DFT results

AmMoO5 (P21/c) | r2SCAN meta-GGA | per-atom electron population of the occupied O(2p) states: 4.7 | normalized first moment of the occupied O 2p projected density of states about the VBM: -3.01 eV
Cu2GeO3 (Cc) | r2SCAN meta-GGA | per-atom electron population of the occupied O(2p) states: 5.1 | normalized first moment of the occupied O 2p projected density of states about the VBM: -5.76 eV
Ca2Pd3ZnAs4 (P-4m2) | r2SCAN meta-GGA | per-atom electron population of the occupied Pd(4d) states: 9.3 | mean energy of the filled palladium 4d states measured from the Fermi level: -3.56 eV | per-atom electron population of the occupied Zn(3d) states: 10 | mean energy of the filled zinc 3d states measured from the Fermi level: -7.82 eV | per-atom electron population of the occupied As(4s) states: 1.7 | mean energy of the filled arsenic 4s states measured from the Fermi level: -11.40 eV
Cs2AcPuS4 (P2/m) | r2SCAN+rVV10 | per-atom electron population of the occupied Pu(5f) states: 5.3 | normalized first moment of the occupied Pu 5f projected density of states about the VBM: -0.65 eV | per-atom electron population of the occupied S(3p) states: 4.8 | normalized first moment of the occupied S 3p projected density of states about the VBM: -2.47 eV
La2Pt3InSn4 (P-4m2) | r2SCAN meta-GGA | per-atom electron population of the occupied La(5d) states: 2.1 | mean energy of the filled lanthanum 5d states measured from the Fermi level: -2.46 eV | per-atom electron population of the occupied La(4f) states: 0.2 | mean energy of the filled lanthanum 4f states measured from the Fermi level: -1.64 eV | per-atom electron population of the occupied Pt(5d) states: 9.1 | mean energy of the filled platinum 5d states measured from the Fermi level: -3.60 eV
Ba6Au2TlI3 (C2/m) | r2SCAN+rVV10 | per-atom electron population of the occupied Ba(5p) states: 6.0 | mean energy of the filled barium 5p states measured from the Fermi level: -14.59 eV | per-atom electron population of the occupied Au(5d) states: 9.8 | mean energy of the filled gold 5d states measured from the Fermi level: -4.84 eV | per-atom electron population of the occupied Tl(6s) states: 1.8 | mean energy of the filled thallium 6s states measured from the Fermi level: -6.34 eV
SnBi3 (Pmmn) | r2SCAN+rVV10 | per-atom electron population of the occupied Sn(5s) states: 1.6 | mean energy of the filled tin 5s states measured from the Fermi level: -6.65 eV | per-atom electron population of the occupied Sn(5p) states: 2.4 | mean energy of the filled tin 5p states measured from the Fermi level: -2.61 eV | per-atom electron population of the occupied Bi(6s) states: 1.8 | mean energy of the filled bismuth 6s states measured from the Fermi level: -10.74 eV
Sc6SiTe3Se2 (C2/m) | r2SCAN meta-GGA | per-atom electron population of the occupied Te(5p) states: 4.7 | mean energy of the filled tellurium 5p states measured from the Fermi level: -4.04 eV | per-atom electron population of the occupied Se(4p) states: 4.8 | mean energy of the filled selenium 4p states measured from the Fermi level: -5.03 eV
Sc6TeSe2S3 (C2/m) | r2SCAN meta-GGA | per-atom electron population of the occupied Se(4p) states: 4.8 | mean energy of the filled selenium 4p states measured from the Fermi level: -4.66 eV | per-atom electron population of the occupied S(3p) states: 4.7 | mean energy of the filled sulfur 3p states measured from the Fermi level: -5.85 eV
C22H20B2F8N4 (P-1) | r2SCAN+rVV10 | per-atom electron population of the occupied C(2p) states: 2.8 | normalized first moment of the occupied C 2p projected density of states about the VBM: -4.73 eV | per-atom electron population of the occupied H(1s) states: 0.7 | normalized first moment of the occupied H 1s projected density of states about the VBM: -5.60 eV | per-atom electron population of the occupied B(2p) states: 0.8 | normalized first moment of the occupied B 2p projected density of states about the VBM: -6.01 eV
HfZrRu (I4mm) | r2SCAN meta-GGA | per-atom electron population of the occupied Hf(5d) states: 2.9 | mean energy of the filled hafnium 5d states measured from the Fermi level: -1.91 eV | per-atom electron population of the occupied Zr(4d) states: 3.0 | mean energy of the filled zirconium 4d states measured from the Fermi level: -1.78 eV | per-atom electron population of the occupied Ru(4d) states: 7.4 | mean energy of the filled ruthenium 4d states measured from the Fermi level: -2.57 eV
Fe5Ga (C2/m) | r2SCAN meta-GGA | per-atom electron population of the occupied Fe(3d) states: 6.8 | mean energy of the filled iron 3d states measured from the Fermi level: -2.38 eV | per-atom electron population of the occupied Ga(4s) states: 1.3 | mean energy of the filled gallium 4s states measured from the Fermi level: -7.66 eV | per-atom electron population of the occupied Ga(4p) states: 2.9 | mean energy of the filled gallium 4p states measured from the Fermi level: -3.87 eV
TaNbInC (P-3m1) | r2SCAN meta-GGA | per-atom electron population of the occupied In(5p) states: 2.2 | mean energy of the filled indium 5p states measured from the Fermi level: -3.58 eV | per-atom electron population of the occupied C(2p) states: 3.2 | mean energy of the filled carbon 2p states measured from the Fermi level: -5.06 eV
C10H8MnN14 (P-1) | r2SCAN+rVV10 | per-atom electron population of the occupied H(1s) states: 0.6 | normalized first moment of the occupied H 1s projected density of states about the VBM: -7.22 eV
V2MnNiIr2Al2 (P-4m2) | r2SCAN meta-GGA | per-atom electron population of the occupied V(3d) states: 3.8 | mean energy of the filled vanadium 3d states measured from the Fermi level: -2.65 eV | per-atom electron population of the occupied Mn(3d) states: 5.8 | mean energy of the filled manganese 3d states measured from the Fermi level: -2.63 eV | per-atom electron population of the occupied Ni(3d) states: 8.8 | mean energy of the filled nickel 3d states measured from the Fermi level: -2.61 eV
Sr2Zn5Sn3 (Ibam) | r2SCAN meta-GGA | per-atom electron population of the occupied Zn(3d) states: 10 | mean energy of the filled zinc 3d states measured from the Fermi level: -7.64 eV | per-atom electron population of the occupied Sn(5s) states: 1.7 | mean energy of the filled tin 5s states measured from the Fermi level: -7.63 eV | per-atom electron population of the occupied Sn(5p) states: 4.0 | mean energy of the filled tin 5p states measured from the Fermi level: -2.67 eV
KLi6BiO6 (R-3m) | r2SCAN meta-GGA | per-atom electron population of the occupied O(2p) states: 5.3 | normalized first moment of the occupied O 2p projected density of states about the VBM: -1.40 eV
Hf2AuZn16 (R3m) | r2SCAN meta-GGA | per-atom electron population of the occupied Hf(5d) states: 3.9 | mean energy of the filled hafnium 5d states measured from the Fermi level: -2.17 eV | per-atom electron population of the occupied Au(5d) states: 9.7 | mean energy of the filled gold 5d states measured from the Fermi level: -5.33 eV | per-atom electron population of the occupied Zn(3d) states: 10 | mean energy of the filled zinc 3d states measured from the Fermi level: -8.00 eV
C22H14Br2F4N6O2Zn (C2) | r2SCAN+rVV10 | per-atom electron population of the occupied Zn(3d) states: 10 | normalized first moment of the occupied Zn 3d projected density of states about the VBM: -5.34 eV | per-atom electron population of the occupied C(2p) states: 2.5 | normalized first moment of the occupied C 2p projected density of states about the VBM: -5.37 eV | per-atom electron population of the occupied O(2p) states: 4.6 | normalized first moment of the occupied O 2p projected density of states about the VBM: -3.12 eV
clinopyroxene NaCrGe2O6 | r2SCAN+U | per-atom electron population of the occupied Cr(3d) states: 4.0 | normalized first moment of the occupied Cr 3d projected density of states about the VBM: -2.05 eV | per-atom electron population of the occupied Ge(4s) states: 0.5 | normalized first moment of the occupied Ge 4s projected density of states about the VBM: -8.09 eV | per-atom electron population of the occupied Ge(4p) states: 1.0 | normalized first moment of the occupied Ge 4p projected density of states about the VBM: -4.98 eV
LaY3Co (Pm-3m) | r2SCAN meta-GGA | per-atom electron population of the occupied La(5d) states: 2.4 | mean energy of the filled lanthanum 5d states measured from the Fermi level: -1.00 eV | per-atom electron population of the occupied La(4f) states: 0.1 | mean energy of the filled lanthanum 4f states measured from the Fermi level: -0.64 eV | per-atom electron population of the occupied Y(4d) states: 2.0 | mean energy of the filled yttrium 4d states measured from the Fermi level: -1.40 eV
Ba2TlIn (Amm2) | r2SCAN meta-GGA | per-atom electron population of the occupied Ba(5p) states: 5.9 | mean energy of the filled barium 5p states measured from the Fermi level: -14.39 eV | per-atom electron population of the occupied Tl(6s) states: 1.6 | mean energy of the filled thallium 6s states measured from the Fermi level: -6.40 eV | per-atom electron population of the occupied Tl(6p) states: 2.6 | mean energy of the filled thallium 6p states measured from the Fermi level: -1.34 eV
GdCoAl5 (P4/mmm) | r2SCAN meta-GGA | per-atom electron population of the occupied Gd(5d) states: 2.9 | mean energy of the filled gadolinium 5d states measured from the Fermi level: -2.61 eV | per-atom electron population of the occupied Gd(4f) states: 7.0 | mean energy of the filled gadolinium 4f states measured from the Fermi level: -4.71 eV | per-atom electron population of the occupied Co(3d) states: 8.1 | mean energy of the filled cobalt 3d states measured from the Fermi level: -1.89 eV
Sc3Zr3FeTe2 (P-62m) | r2SCAN meta-GGA | per-atom electron population of the occupied Te(5s) states: 1.7 | mean energy of the filled tellurium 5s states measured from the Fermi level: -12.82 eV | per-atom electron population of the occupied Te(5p) states: 4.5 | mean energy of the filled tellurium 5p states measured from the Fermi level: -4.68 eV